Computed values

| Crystal | Space group | Theory | Absorption cross section per unit volume of a small sphere in water from 400 to 700 nm [μm²/μm³] | Absorption cross section per unit volume of a small sphere in water from 700 to 1350 nm [μm²/μm³] |
|---|---|---|---|---|
| Au₃LaY₂ | No. 123 | r²SCAN | 32 | 6.6 |
| Sr2MgAg | P4/mmm | r²SCAN | 32 | 12 |
| C₂Ge₂NbTa₃ | No. 156 | r²SCAN | 12 | 4.4 |
| Ca₂Pd₅Si₃ | No. 72 | r²SCAN | 31 | 4.7 |
| GaPt₅Zr | No. 123 | r²SCAN | 7.0 | 2.9 |
| Au₄BaMg₂Zn | No. 166 | r²SCAN | 14 | 3.6 |
| AgGa₉Mg₂ | No. 123 | r²SCAN | 4.4 | 0.85 |
| CoMnRuSb | No. 216 | r²SCAN | 9.0 | 6.1 |
| Cr₈HfTa₃ | No. 156 | r²SCAN | 7.8 | 2.9 |
| Al₉Ca₂Pd₃ | No. 63 | r²SCAN | 9.9 | 3.2 |
| MoNi₅ | No. 189 | r²SCAN | 8.4 | 3.5 |
| Ti5Ru6Zn | Immm | r²SCAN | 6.8 | 3.5 |
| Cr2Rh3 | I4/mmm | r²SCAN | 9.6 | 2.5 |
| CNiTi₂ | No. 63 | r²SCAN | 12 | 5.2 |
| BiPt₆Sn | No. 123 | r²SCAN | 8.9 | 2.8 |
| AlIr₄ | No. 87 | r²SCAN | 7.4 | 2.3 |
| AlHfIr | No. 189 | r²SCAN | 11 | 7.1 |
| Sc₅Zr₃ | No. 65 | r²SCAN | 19 | 5.6 |
| CFeLa₂Zn | No. 123 | r²SCAN | 21 | 6.3 |
| As₂C₂NbTi₃ | No. 156 | r²SCAN | 13 | 5.4 |
| Mg₄Pd₁₅Sc | No. 123 | r²SCAN | 16 | 6.4 |
| NaCl-type HRh | - | r²SCAN | 20 | 4.1 |
| Al₂Ru₃Sc₂ | No. 12 | r²SCAN | 13 | 3.6 |
| Sc4GeCAs | I4mm | r²SCAN | 13 | 6.6 |
| Sc4IrPd3 | P4/mmm | r²SCAN | 28 | 6.6 |
| Co₂Fe | No. 139 | r²SCAN | 13 | 4.8 |
| IrRu₂ | No. 63 | r²SCAN | 5.6 | 3.1 |
| Mo₂TaV₂ | No. 166 | r²SCAN | 11 | 3.5 |
| Sc5HfRu6 | Immm | r²SCAN | 13 | 11 |
| Ba2SrAu6 | P6/mmm | r²SCAN | 22 | 13 |
| CoLaTa | No. 129 | r²SCAN | 10 | 5.1 |
| Au₃Sc | No. 139 | r²SCAN | 18 | 5.9 |